* TiN (100), bare, pentakis(dimethylamido)tantalum adsorbed, 1.16 nm² periodic slab, gas held at 10 Pa: transition-state theory on rev-vdW-DF2//r2SCAN+rVV10 (remark: not checked against measurements; crowded by its periodic images) log10 of the equilibrium fractional coverage of the molecular (non-dissociated) precursor state at 250 °C, ignoring its reactions -6.8
* a-HfO2 with a surface OH coverage of 6.7 per nm², tetrakis(dimethylamido)hafnium adsorbed on a full inhibitor layer of trimethoxy(phenyl)silane (bound by SiPh(OMe)3 + H* → SiC8H11O2* + CH4O; 2.5 per nm²), 1.19 nm² periodic slab, gas held at 10 Pa: transition-state theory on r2SCAN+rVV10 (remark: not checked against measurements; one patch of a glass that a learned potential made; with estimated vibrations) log10 of the equilibrium fractional coverage of the molecular (non-dissociated) precursor state at 250 °C, ignoring its reactions -7.8
* amorphous SiO2 bearing 4.1 fluorine atoms per square nanometer, aniline adsorbed, 1.45 nm² periodic slab, gas held at 10 Pa: transition-state theory on r2SCAN+rVV10 (remark: not checked against measurements; one patch of a glass that a learned potential made; the slab has a lower form) log10 of the equilibrium fractional coverage of the molecular (non-dissociated) precursor state at 250 °C, ignoring its reactions -6.9
* a-Al2O3 with a surface OH coverage of 7.2 per nm², bis(ethylcyclopentadienyl)ruthenium adsorbed on a full inhibitor layer of acetic acid (bound by AcOH + OH* → C2H3O2* + H2O; 5.4 per nm²), 1.11 nm² periodic slab, gas held at 10 Pa: transition-state theory on rev-vdW-DF2//r2SCAN+rVV10 (remark: not checked against measurements; crowded by its periodic images; one patch of a glass that a learned potential made; the reference layer relaxed to a lower form; the slab has a lower form; with estimated vibrations) log10 of the equilibrium fractional coverage of the molecular (non-dissociated) precursor state at 250 °C, ignoring its reactions -8.1
* clean ruthenium (0001) surface, HfCl4 adsorbed on a full inhibitor layer of 2,2,6,6-tetramethyl-3,5-heptanedione (enol) (bound by Hthd → C11H19O2* + ½ H2; 1.9 per nm²), 1.57 nm² periodic slab, gas held at 10 Pa: transition-state theory on rev-vdW-DF2//r2SCAN+rVV10 (remark: not checked against measurements; with estimated vibrations) log10 of the equilibrium fractional coverage of the molecular (non-dissociated) precursor state at 250 °C, ignoring its reactions -9.5
* β-Si3N4(0001) with 6.0 Cl and 6.0 NH per nm², Mo(CO)6 adsorbed, 1.50 nm² cell, gas at 10 Pa: transition-state theory on HSE06-D3(BJ)//r2SCAN+rVV10 (remark: not checked against measurements) log10 of the equilibrium fractional coverage of the molecular (non-dissociated) precursor state at 250 °C, ignoring its reactions -9.1
* bare W(110), H2O adsorbed on a full inhibitor layer of 3-hexyne (bound by hexyne → C6H9* + ½ H2; 3.4 per nm²), 1.48 nm² cell, gas at 10 Pa: transition-state theory on r2SCAN+rVV10 (remark: this method missed its lab check on layers' densities and losses) log10 of the equilibrium fractional coverage of the molecular (non-dissociated) precursor state at 250 °C, ignoring its reactions -8.7
* clean copper (111) surface, tetrakis(tert-butoxo)hafnium adsorbed on a full inhibitor layer of butylphosphonic acid (bound by BuPO3H2 → PC4H10O3* + ½ H2; 5.4 per nm²), less one molecule per cell,, 1.48 nm² periodic slab, gas held at 10 Pa: transition-state theory on r2SCAN+rVV10 (remark: not checked against measurements; the reference layer relaxed to a lower form; with estimated vibrations) log10 of the equilibrium fractional coverage of the molecular (non-dissociated) precursor state at 250 °C, ignoring its reactions -10.4